Calculated properties

Formula & Space group & System & Theory & Result & experiment \\
\hline
L12 Fe$_3$Pt & #221 & Co on the Pt site ($\mathrm{Co_{Pt}}$), substitution level 1/8 & DFT (r2SCAN) & density of states N(E) averaged over approximately E$_F$ ± 0.4 eV 0.862 states/eV per atom; spin polarisation of the electronic states near the Fermi level -74.81 %; total spin moment m$_s$ of the cell 75.67 Bohr magnetons; largest local spin magnetic moment μ$_{spin}$ 3.091 Bohr magnetons & - \\
Sr2Zn2InGa5 & C2 & - & r²SCAN+SOC & density of states N(E) averaged over approximately E$_F$ ± 0.4 eV 0.304 states/eV per atom; formation energy referenced to the I4mm phases of SrZnIn$_3$ and SrZnGa$_3$ 9.277 meV per atom & - \\
Cu3Al & Pmmn & Mg substituting for Al, 1 in 8 & DFT (r2SCAN) & density of states N(E) averaged over approximately E$_F$ ± 0.4 eV 0.295 states/eV per atom & - \\
VHfTaC3 & P3m1 & neutral V vacancy (site 1 of 2), 48-atom cell & hybrid DFT (HSE06) & density of states N(E) averaged over approximately E$_F$ ± 0.4 eV 0.236 states/eV per atom & - \\
MnNi$_4$ & #12 & - & DFT-PBEsol & density of states N(E) averaged over approximately E$_F$ ± 0.4 eV 1.655 states/eV per atom; spin polarisation of the electronic states near the Fermi level -23.55 %; largest local spin magnetic moment μ$_{spin}$ 0.484 Bohr magnetons & Ni0.8Mn0.2 (alloy): ordered moment = 0.98 μB (for Mn, 96 K, in 20 kOe field, neutron diffuse scattering) \\
PtNi3Al4 & I4/mmm & neutral Ni vacancy (next to 8 Al, 5 Ni and 1 Pt), 32-atom cell & DFT-PBEsol & density of states N(E) averaged over approximately E$_F$ ± 0.4 eV 0.426 states/eV per atom & - \\
YRuCu & C2/m & - & DFT-PBEsol & density of states N(E) averaged over approximately E$_F$ ± 0.4 eV 0.668 states/eV per atom & - \\
RuPtGa$_2$ & #123 & - & mBEEF & density of states N(E) averaged over approximately E$_F$ ± 0.4 eV 0.272 states/eV per atom & - \\